Simulation summary

| Crystal | Symmetry | Theory | Field gradient Vzz (Zn) [×10²¹ V/m²] | Field gradient's asymmetry (Zn) | Quadrupole coupling size (Zn) [MHz] | Highest NQR line (Zn) [MHz] |
|---|---|---|---|---|---|---|
| Ti6Ni5Zn | C2/m, #12 | r2SCAN meta-GGA | -3.38 | 0.37 | 9.96 | 2.91 |